At the DFT-PBEsol level, a Bi substitutional on Sn in TiSnO3 in No. 6 (1 of 6 replaced) (remark: doubtful) shows a substitution energy of 0.95 eV.
At the HSE03+SOC level, ZnPdBaSb2(110) surface in No. 129 (4.8 Å slab) (remark: doubtful: it includes the strain energy of another functional's geometry) shows a γ_surf of 0.62 J/m2.
At the DFT (r2SCAN) level, Al3Sb2As in No. 63 shows a mass density of 5.106 g/cm3, a mean nearest-neighbour (NN) spacing of 2.702 Å, a lattice constant a of 12.11 Å, a b of 6.936 Å, a cell length c of 6.183 Å and an average nearest-neighbor distance around As (CN = 6) of 2.659 Å.
According to DFT (r2SCAN), lutetium scandate(11-20) surface in No. 194 (3.5 Å slab) has a valence band maximum below the vacuum level of 5.83 eV.
According to DFT-PBEsol, Ga5Co2La(100) surface in No. 71 (9.9 Å slab) has a γ_surf of 1.45 J/m2.
At the hybrid DFT (HSE06) level, Ca2O2Cl3(010) surface in No. 12 (4.0 Å slab) shows a density of states within about 0.2 eV of the Fermi energy of 0.755 states/eV per atom.
At the r2SCAN+D3(BJ)-ATM level, ordered In0.875Ga0.125Se in No. 8 shows a formation energy per atom of -0.66 eV per atom.
According to r2SCAN+rVV10, a neutral Cd vacancy (site 2 of 8) in ordered CdSe0.625Te0.375 in No. 156 (48 atoms/cell) (remark: doubtful) has a cell spin magnetic moment of 0.223 μB and a largest single-site spin moment (m_max) of 0.082 μB.